{"formula": "Cs4 Pd2 Se3 Te1", "sg": "Pm, No. 6", "xc": "DFT-PBEsol", "remark": "doubtful: the cell and its end members may not have kept one structure", "ΔE_mix vs. Pbam Cs₂PdTe₂ and Pbam Cs₂PdSe₂ [meV per atom]": 7.374}